First-principles data

When α-PbO2-type TiO2 with 4 P for Ti and 1 Ti vacancy in 12 formula units (lowest arrangement found, stress-free) is calculated with HSE06 on r²SCAN+rVV10 geometries (remark: the same calculation in r2SCAN+rVV10 missed its lab check; the rutile cell is partly reconstructed; the α-PbO2-type cell is probably only metastable; the α-PbO2-type cell is partly reconstructed; these methods wrongly put other TiO2 phases below rutile; the α-PbO2-type cell's phonons weren't tested), the E_rel (rutile reference) is 173.8 meV per formula unit.
When TiO2 (structure type α-PbO2) with Ce-for-Ti substitution at a level of 1 Ce per 16 f.u. (vanishing stress tensor) is calculated with PBEsol (remark: the same calculation in r2SCAN+rVV10 missed its lab check; the rutile cell can't hold a distortion that may lower it; these methods wrongly put other TiO2 phases below rutile; the α-PbO2-type cell's phonons weren't tested), the E_rel (rutile reference) is -42.0 meV per formula unit.